Crystal & Space group & Case & Theory & Result \\
\hline
Na2Sn3 & Fdd2 & - & r²SCAN & density 4.58 g/cm³; energy above competing phases 71 meV/atom; cohesive energy 2.55 eV/atom; states at Fermi level 0.27 per eV per atom \\
Bi3SbSe6 & P2_1/m & wavelength: 430, thickness: 500, diameter: 20, bias: 1.2, gap: HSE06, bands: semilocal & HSE06, with r2SCAN's spin-orbit correction & calculated band gap in the photodiode 1.03 eV \\
ZrSn(BO3)2 & R-3 & - & DD-r2SCANH with spin-orbit coupling & calculated band gap 5.4 eV \\
Nd2SnTe & I4_1/amd & - & HSE06 & free path beyond which half of the heat is carried at 300 K by the Boltzmann equation in HSE06 51.4 nm; share of the heat-carrying phonons' scattering that is by four-phonon collisions at 300 K by the Boltzmann equation in HSE06 13.4 %; rise in the lattice thermal conductivity in HSE06 at 300 K with one isotope of each element 7.2 % \\